DFT results

With PBEsol, we obtain for Co<sub>Mn</sub> in VMoMn<sub>4</sub> (space group F-43m, No. 216) (1/16 substitution) a substitution energy of 0.00 eV.